{"formula": "Al1 Co1 Ta4", "sg": "P4/mcc, no. 124", "xc": "MACE-MPA-0 (machine-learned potential)", "energy of formation [eV per atom]": -0.19}
{"formula": "Al1 N3 Y2", "sg": "C2/m, no. 12", "xc": "r2SCAN+D3(BJ)", "remark": "doubtful: it includes the strain energy of another functional's geometry", "energy of formation [eV per atom]": -1.62}
{"formula": "Au1 Pd8 Zn2", "sg": "C2/m, no. 12", "xc": "HSE06", "remark": "doubtful: it includes the strain energy of another functional's geometry", "energy of formation [eV per atom]": -0.37}
{"formula": "La1 O4 Sb1", "sg": "I4_1/a, no. 88", "xc": "mBEEF", "remark": "doubtful: it includes the strain energy of another functional's geometry", "energy of formation [eV per atom]": -2.60}
{"formula": "Au1 P1 S2", "sg": "Pm, no. 6", "case": "2D slab, 1L", "xc": "PET-OMat-S+D3(BJ) (machine-learned potential)", "energy of formation [eV per atom]": -0.05}
{"formula": "Cu1 Ir4 Pd3", "sg": "C222, no. 21", "xc": "GGA-PBEsol", "energy of formation [eV per atom]": 0.12}
{"formula": "La2 O6 U1", "sg": "P-3m1, no. 164", "xc": "BLYP", "energy of formation [eV per atom]": -3.49}
{"formula": "ilmenite-type MgSnO3", "sg": "R-3, no. 148", "xc": "vdW-DF-C09", "energy of formation [eV per atom]": -2.28}
{"formula": "C1 La5 S4", "sg": "I4/m, no. 87", "xc": "vdW-DF2", "remark": "doubtful: it includes the strain energy of another functional's geometry", "energy of formation [eV per atom]": -1.92}
{"formula": "Al3 Cu1 Y2", "sg": "Cm, no. 8", "xc": "r²SCAN", "energy of formation [eV per atom]": -0.51}
{"formula": "Nb4Pt", "sg": "Fmmm", "xc": "r2SCAN+SOC", "remark": "doubtful: it includes the strain energy of another functional's geometry", "energy of formation [eV per atom]": -0.24}
{"formula": "Ag4 Ge2 La3 Sn2", "sg": "C2/m, no. 12", "xc": "HSE06", "remark": "doubtful: it includes the strain energy of another functional's geometry", "energy of formation [eV per atom]": -0.69}
{"formula": "Hf1 S1 Te5 Zr2", "sg": "Cm, no. 8", "xc": "rev-vdW-DF2", "energy of formation [eV per atom]": -1.00}
{"formula": "Cu6Ag4ZnCd", "sg": "Amm2", "xc": "r²SCAN", "energy of formation [eV per atom]": 0.08}
{"formula": "Sr8Ca", "sg": "I4/mmm", "xc": "BEEF-vdW", "remark": "doubtful: it includes the strain energy of another functional's geometry", "energy of formation [eV per atom]": 0.00}
{"formula": "Al2Ga2NPAs2", "sg": "C2", "xc": "rSCAN", "remark": "doubtful: it includes the strain energy of another functional's geometry", "energy of formation [eV per atom]": -0.57}